Task: estimate the r2SCAN+rVV10 result for Mg5Se3 [P-3m1, No. 164].
Answer: volume per atom 24.4 Å^3/atom

Task: estimate the DFT (r2SCAN) result for Ge2Sn [P4_2/ncm, No. 138].
Answer: volume per atom 27.3 Å^3/atom